Calculated properties

Crystal; Space group; Case; Theory; Density of states within about 0.2 eV of the Fermi level [states/eV per atom]
Mo6Ta2W; C2/m, monoclinic; (100) surface plane, 12.2 Å slab; r2SCAN meta-GGA; 0.624